Computed values

Q: What does LAK on r2SCAN geometries give for an H atom (neighbours Zn at 1.67 Å (which has 3 O), Zn at 1.82 Å (3 O); nearest O at 2.52 and 2.82 Å) at an O vacancy holding one H (charge 0; as H on metal; the missing O was bonded to 1 Ga and 3 Zn; nearest metals Zn at 1.8 Å, Zn at 1.9 Å, Ga at 1.9 Å, Ga at 2.9 Å and Zn at 3.0 Å) in Ga-Zn-O in the amorphous phase (Ga:Zn at. ratio 1:1) (remark: a learned potential made the glass; it may ionize in a larger cell; this form is never the stable one in HSE06)?
A: The site-projected s spin magnetisation (PAW sphere) is 0.041 electrons.

Task: estimate the LAK on r2SCAN geometries result for an O atom (neighbours Ga at 1.86 Å (which has 4 O), Zn at 1.97 Å (4 O), In at 2.19 Å (5 O), In at 2.35 Å (6 O); 3.06 Å from the defect) at an O vacancy with one H 2.4 Å away (charge 0; as H on metal; the missing O was bonded to 2 In, 1 Ga and 1 Zn; the metals nearest to the vacant site are In at 2.0 Å, In at 2.0 Å, In at 2.6 Å, In at 3.3 Å and Ga at 3.5 Å) in amorphous 5:1:3 indium-gallium-zinc oxide (remark: a learned potential made the glass; the structure isn't a minimum in HSE06; it may ionize in a larger cell; this form is never the stable one in HSE06).
Answer: site-projected s spin magnetisation (PAW sphere) 0.005 electrons and p-orbital spin population in the atom's PAW sphere 0.041 electrons

Q: What does HSE06 on r2SCAN geometries give for a Ga atom (neighbours O at 1.85, 1.94, 1.95, 1.96 and 1.98 Å; nearest metal Ga at 3.09 Å; 4.43 Å from the defect) at an O vacancy (charge +1; the missing O was bonded to 2 Ga and 1 Zn; nearest metals Ga at 1.7 Å, Zn at 2.3 Å, Ga at 3.1 Å, Ga at 3.3 Å and Ga at 3.4 Å) in Ga-Zn-O in the amorphous phase (Ga:Zn at. ratio 2:1) (remark: a learned potential made the glass; it may ionize in a larger cell; this form is never the stable one in HSE06)?
A: The site-projected s spin magnetisation (PAW sphere) is 0.002 electrons, the p-orbital spin population in the atom's PAW sphere is 0.000 electrons and the atomic d spin population ρd within the PAW radius is 0.000 electrons.

Q: What does r2SCAN give for an H atom (neighbours In at 1.80 Å (which has 4 O), In at 2.30 Å (5 O); nearest O at 2.65 and 2.77 Å) at an O vacancy holding one H (charge 0; as H on metal; the missing O was bonded to 3 In; nearest metals In at 2.0 Å, In at 2.2 Å, In at 2.3 Å, Zn at 3.1 Å and In at 3.1 Å) in amorphous InGaZnO4 (remark: a learned potential made the glass; the structure isn't a minimum in HSE06; it may ionize in a larger cell; this form is never the stable one in HSE06)?
A: The site-projected s spin magnetisation (PAW sphere) is 0.020 electrons.

Q: What does r2SCAN give for a Zn atom (neighbours O at 1.93, 1.93 and 2.08 Å; nearest metal Zn at 2.47 Å; 2.16 Å from the defect) with the most spin in its sphere at an O vacancy holding one H (charge 0; as H on metal; the missing O was bonded to 1 In and 3 Zn; nearest metals Zn at 1.7 Å, Zn at 2.0 Å, Zn at 2.2 Å, In at 2.7 Å and Zn at 3.2 Å) in In-Zn-O in the amorphous phase (In:Zn at. ratio 1:5) (remark: a learned potential made the glass)?
A: The site-projected s spin magnetisation (PAW sphere) is 0.068 electrons, the p-orbital spin population in the atom's PAW sphere is 0.071 electrons and the atomic d spin population ρd within the PAW radius is -0.002 electrons.

Task: estimate the HSE06 on r2SCAN geometries result for an In atom (neighbours O at 2.02, 2.13, 2.14, 2.23 and 2.29 Å; nearest metal Zn at 3.00 Å; 4.92 Å from the defect) at an O vacancy with one H 2.4 Å away (charge 0; as H on metal; the missing O was bonded to 1 Ga and 2 Zn; the metals nearest to the vacant site are Zn at 1.6 Å, Ga at 1.8 Å, Ga at 2.7 Å, Zn at 2.9 Å and Zn at 3.4 Å) in amorphous 1:3:6 indium-gallium-zinc oxide (remark: a learned potential made the glass; this form is never the stable one in HSE06).
Answer: site-projected s spin magnetisation (PAW sphere) 0.002 electrons, p-orbital spin population in the atom's PAW sphere 0.002 electrons and atomic d spin population ρd within the PAW radius 0.001 electrons

Q: What does r2SCAN give for an In atom (neighbours O at 2.09, 2.10, 2.12 and 2.14 Å; nearest metal Ga at 3.00 Å; 2.56 Å from the defect) at an O vacancy with one H 3.9 Å away (charge 0; as H on metal; the missing O was bonded to 1 In and 2 Ga; the metals nearest to the vacant site are Ga at 1.4 Å, In at 2.2 Å, In at 2.5 Å, In at 2.6 Å and In at 3.6 Å) in In-Ga-O in the amorphous phase (In:Ga at. ratio 3:1) (remark: a learned potential made the glass; this form is never the stable one in HSE06)?
A: The site-projected s spin magnetisation (PAW sphere) is 0.009 electrons, the p-orbital spin population in the atom's PAW sphere is 0.012 electrons and the atomic d spin population ρd within the PAW radius is 0.007 electrons.

Task: estimate the r2SCAN result for a Ga atom (neighbours O at 1.85, 1.92, 1.94, 2.05 and 2.08 Å; nearest metal Ga at 2.79 Å; 5.01 Å from the defect) at an O vacancy holding one H (charge 0; as H on metal; the missing O was bonded to 4 Zn; nearest metals Zn at 1.5 Å, Zn at 1.6 Å, Zn at 1.8 Å, Zn at 2.4 Å and Zn at 3.5 Å) in Ga-Zn-O in the amorphous phase (Ga:Zn at. ratio 1:2) (remark: a learned potential made the glass; this form is never the stable one in HSE06).
Answer: site-projected s spin magnetisation (PAW sphere) 0.002 electrons, p-orbital spin population in the atom's PAW sphere 0.002 electrons and atomic d spin population ρd within the PAW radius 0.001 electrons

Q: What does LAK on r2SCAN geometries give for an In atom (neighbours O at 2.00, 2.07, 2.16, 2.18 and 2.46 Å; nearest metal Ga at 3.09 Å; 5.09 Å from the defect) at an O vacancy holding one H (charge 0; as H on metal; the missing O was bonded to 2 In and 1 Ga; nearest metals Ga at 2.0 Å, In at 2.1 Å, In at 2.2 Å, In at 3.2 Å and Zn at 3.3 Å) in amorphous In-Ga-Zn oxide (In:Ga:Zn = 1:2:1) (remark: a learned potential made the glass; it may ionize in a larger cell; this form is never the stable one in HSE06)?
A: The site-projected s spin magnetisation (PAW sphere) is 0.003 electrons, the p-orbital spin population in the atom's PAW sphere is 0.000 electrons and the atomic d spin population ρd within the PAW radius is 0.001 electrons.

Q: What does r2SCAN give for an O atom (neighbours In at 2.08 Å (which has 5 O), In at 2.19 Å (5 O), In at 2.22 Å (4 O), In at 2.43 Å (5 O); 3.19 Å from the defect) at an O vacancy (charge +1; the missing O was bonded to 2 In and 1 Ga; nearest metals In at 1.8 Å, In at 2.2 Å, Ga at 2.8 Å, In at 3.2 Å and In at 3.5 Å) in amorphous 10:1:1 indium-gallium-zinc oxide (remark: a learned potential made the glass; it may ionize in a larger cell; this form is never the stable one in HSE06)?
A: The site-projected s spin magnetisation (PAW sphere) is 0.007 electrons and the p-orbital spin population in the atom's PAW sphere is 0.077 electrons.

Q: What does HSE06 on r2SCAN geometries give for an O atom (neighbours Ga at 1.84 Å (which has 4 O), Ga at 1.85 Å (4 O), Ga at 2.09 Å (4 O); 2.84 Å from the defect) at an O vacancy with one H 2.5 Å away (charge 0; as H on metal; the missing O was bonded to 3 Ga; the metals nearest to the vacant site are Ga at 1.8 Å, Ga at 1.8 Å, Ga at 2.5 Å, Ga at 3.1 Å and Ga at 3.4 Å) in non-crystalline Ga2O3 (remark: a learned potential made the glass; this form is never the stable one in HSE06)?
A: The site-projected s spin magnetisation (PAW sphere) is 0.011 electrons and the p-orbital spin population in the atom's PAW sphere is 0.050 electrons.

Q: What does HSE06 on r2SCAN geometries give for an In atom (neighbours O at 2.09, 2.14, 2.15, 2.25 and 2.33 Å; nearest metal Zn at 3.09 Å; 2.21 Å from the defect) at an O vacancy with one H 3.1 Å away (charge 0; as H on metal; the missing O was bonded to 3 In and 1 Zn; the metals nearest to the vacant site are In at 1.8 Å, In at 2.2 Å, In at 2.2 Å, In at 3.4 Å and In at 3.5 Å) in In-Zn-O in the amorphous phase (In:Zn at. ratio 2:1) (remark: a learned potential made the glass; the structure isn't a minimum in HSE06; this form is never the stable one in HSE06)?
A: The site-projected s spin magnetisation (PAW sphere) is 0.007 electrons, the p-orbital spin population in the atom's PAW sphere is 0.006 electrons and the atomic d spin population ρd within the PAW radius is 0.004 electrons.

Q: What does HSE06 on r2SCAN geometries give for an In atom (neighbours O at 2.13, 2.16, 2.19, 2.20, 2.22 and 2.53 Å; nearest metal Zn at 3.24 Å; 5.16 Å from the defect) at an O vacancy holding one H (charge 0; as H on metal; the missing O was bonded to 2 In and 1 Zn; nearest metals In at 1.9 Å, Zn at 2.0 Å, In at 2.5 Å, Ga at 3.3 Å and In at 3.5 Å) in amorphous 3:1:1 indium-gallium-zinc oxide (remark: a learned potential made the glass; it may ionize in a larger cell; this form is never the stable one in HSE06)?
A: The site-projected s spin magnetisation (PAW sphere) is 0.004 electrons, the p-orbital spin population in the atom's PAW sphere is 0.002 electrons and the atomic d spin population ρd within the PAW radius is 0.000 electrons.

Task: estimate the HSE06 on r2SCAN geometries result for an In atom (neighbours O at 2.07, 2.12, 2.13, 2.15 and 2.19 Å; nearest metal Ga at 3.05 Å; 4.55 Å from the defect) at an O vacancy (charge +1; the missing O was bonded to 3 Ga; nearest metals Ga at 1.9 Å, Ga at 2.0 Å, Ga at 2.4 Å, Ga at 2.9 Å and In at 3.7 Å) in In-Ga-O in the amorphous phase (In:Ga at. ratio 1:5) (remark: a learned potential made the glass; this form is never the stable one in HSE06).
Answer: site-projected s spin magnetisation (PAW sphere) 0.002 electrons, p-orbital spin population in the atom's PAW sphere 0.001 electrons and atomic d spin population ρd within the PAW radius 0.001 electrons